Computed values

[GGA-PBE] FeB-type TiSi, (100)-oriented surface, film 6.5 angstroms in thickness (remark: doubtful): average DOS within approximately ±0.2 eV of the Fermi level = 0.587 states/eV per atom
[GGA-PBEsol] hafnium zirconium nitride Hf3Zr2N5 (#71), (010)-oriented surface, film 9.0 angstroms in thickness: average DOS within approximately ±0.2 eV of the Fermi level = 0.462 states/eV per atom
[GGA-PBE] Co (Fm-3m), (111) surface, 10.2 Å film: average DOS within approximately ±0.2 eV of the Fermi level = 1.147 states/eV per atom, degree of spin polarisation around EF = -73.58 %, largest atomic spin magnetic moment = 1.734 μ_B
[GGA-PBEsol] nickel palladium silicide NiPdSi (#216), (110)-oriented surface, film 9.8 angstroms in thickness: average DOS within approximately ±0.2 eV of the Fermi level = 0.488 states/eV per atom
[WC] Mn-Ir compound Mn3Ir (#194), (0001)-oriented surface, film 8.0 angstroms in thickness (remark: doubtful): average DOS within approximately ±0.2 eV of the Fermi level = 1.207 states/eV per atom
[GGA-PBEsol] MoSiC2 (#160): average DOS within approximately ±0.2 eV of the Fermi level = 0.393 states/eV per atom, average vF = 3.052 10⁵ m/s
[GGA-PBE] Nb2CO (#166), (10-10)-oriented surface, film 4.6 angstroms in thickness: average DOS within approximately ±0.2 eV of the Fermi level = 0.683 states/eV per atom
[GGA-PBE] 1T-CrTe2 (P-3m1): average DOS within approximately ±0.2 eV of the Fermi level = 0.525 states/eV per atom, average vF = 5.074 10⁵ m/s, degree of spin polarisation around EF = 43.82 %, largest atomic spin magnetic moment = 2.784 μ_B
[r²SCAN] thorium copper germanide ThCu2Ge2 (#139), (100)-oriented surface, film 4.1 angstroms in thickness: average DOS within approximately ±0.2 eV of the Fermi level = 0.519 states/eV per atom
[LDA] L10 NiFe, (110)-oriented surface, film 3.5 angstroms in thickness: average DOS within approximately ±0.2 eV of the Fermi level = 0.962 states/eV per atom, degree of spin polarisation around EF = -58.57 %, largest atomic spin magnetic moment = 2.799 μ_B
[r²SCAN] titanium vanadium oxide TiVO4 (#65), (100)-oriented surface, film 9.7 angstroms in thickness: average DOS within approximately ±0.2 eV of the Fermi level = 0.198 states/eV per atom, degree of spin polarisation around EF = 99.24 %, largest atomic spin magnetic moment = 1.058 μ_B
[WC] CaF2-type NiSi2, (111)-oriented surface, film 9.4 angstroms in thickness: average DOS within approximately ±0.2 eV of the Fermi level = 0.350 states/eV per atom